{"compound": "TaSiGe2", "space_group": "P-4m2", "method": "vdW-DF", "remark": "doubtful: the cell and its end members may not have kept one structure", "E_mix (ref. SiGe and TaGe, both F-43m) [meV/atom]": 142.5}